Computed values

We ran HSE06+D3(BJ) on monoclinic niobium cadmium chloride NbCdCl$_{4}$ (C2/m) (remark: without LO-TO splitting) and found that its maximum zone-center phonon frequency (no LO-TO splitting) is 351 cm^-1.